Computed values

[GGA-PBEsol] monoclinic CoAl7 intermetallic (space group P2/m, monoclinic), on the lattice of AgAl7: electronic DOS in a window of about ±0.2 eV centered on the Fermi energy = 0.515 states/eV per atom
[r²SCAN] orthorhombic caesium lead bromide (space group Pnma, orthorhombic), +1.6% uniaxial strain along [010], other dimensions held (remark: without LO-TO splitting): highest phonon wavenumber at q = 0 (without LO–TO splitting) = 147 cm⁻¹